DFT (r2SCAN) gives ScTiC in R-3m, No. 166 a modulus of rigidity (G) of 71 GPa and a Young's modulus of 175 GPa.
DFT (r2SCAN) predicts that CoNi2Si6 in P-3m1, No. 164 has an E_f of -0.41 eV atom⁻¹.
r2SCAN+rVV10 gives NaGaO2 (013) in Pnma, No. 62 a γ_surf of 0.99 J/m2.
band alignment (HSE06, as a correction to r2SCAN) gives SrTh(BO3)2 (100) in Pmn21, No. 31 (against: GaN) a ΔEc relative to GaN (HSE06) of 2.03 eV, a hole barrier height Φh from GaN (HSE06) of 1.38 eV and a minimum band offset relative to GaN (HSE06) of 1.38 eV.